Calculated properties

| Formula | Space group | Case | Method | Remark | Result |
|---|---|---|---|---|---|
| kesterite CZTSe | - | Ru_Sn, 1 out of 4 | OFR2 | - | calculated occupied-unoccupied gap 0.184 eV |
| LaSbP2 | Cm | - | HSE | doubtful | calculated occupied-unoccupied gap 0.105 eV |
| magnesium pyrovanadate | C2/c | Au_Mg, 1 out of 8 | HSE | - | calculated occupied-unoccupied gap 1.996 eV; total magnetic moment per cell 1 μB; highest spin moment of any atom 0.533 μB |
| Sr4Te3 | R-3m | neutral Te vacancy (site 2 of 2), 28-atom cell | HSE | - | calculated occupied-unoccupied gap 0.000 eV |
| CsRbPdS2 | Imm2 | V_Pd (q = 0), 35-atom supercell | HSE | - | calculated occupied-unoccupied gap 1.332 eV; total magnetic moment per cell 2 μB; highest spin moment of any atom 0.331 μB |
| La5Ru3Al2 | I213 | Al_i (q = 0), 40-atom supercell | TM | - | calculated occupied-unoccupied gap 0.000 eV |
| Cd2AlBiO6 | R3 | - | GW (G₀W₀@HSE06) | - | calculated occupied-unoccupied gap 2.454 eV |
| HfPdSi | Pnma | - | AM05 | - | calculated occupied-unoccupied gap 0.000 eV |
| Sr4HgSn2 | R-3m | Sb substituting for Sn, 1 in 8 | GGA-PBEsol | - | calculated occupied-unoccupied gap 0.000 eV |
| Ga3Al2N2As3 | Cm | - | r²SCAN | - | calculated occupied-unoccupied gap 0.000 eV |
| La5Ru3Ga2 | I213 | Zn_Ga, 1 out of 8 | r2SCAN+D3(BJ)-ATM | - | calculated occupied-unoccupied gap 0.000 eV |
| CdHg4Zn2Te7 | Imm2 | Bi_Te (site 3 of 7), 1 out of 14 | HSE | - | calculated occupied-unoccupied gap 0.000 eV |
| InSbSTe2 | P1 | V_In (q = 0) (site 2 of 2), 30-atom supercell | DFT-LDA | - | calculated occupied-unoccupied gap 0.000 eV |
| ZrPdSi | Pnma | Bi_Zr, 1 out of 8 | GGA-PBEsol | - | calculated occupied-unoccupied gap 0.000 eV |
| ordered In0.75Al0.25P0.5Sb0.5 | Amm2 | - | PBEsol+D3(BJ) | - | calculated occupied-unoccupied gap 0.000 eV |
| Sb4Te2Se | C2/m | V_Te (q = 0) (site 1 of 2), 42-atom supercell | N12 | - | calculated occupied-unoccupied gap 0.000 eV |